- bare W(110), surface W atom (bonded to H and 10 W; level with the adsorbate-free surface's top heavy atom; one of 3 alike) beside reacted SiH2(NEt2)2 (split into C8H21N2Si (on W) and H (on W)), coverage 0.67 per nm²: RPBE ΔSCF on r²SCAN+rVV10 geometries (remark: its lab check passed, but had no case like this; other products may be lower) EB(W 4f7/2) (EF = 0, calibrated to one experimental line) 31.21 eV, W 4f7/2 CLS relative to the substrate component -0.18 eV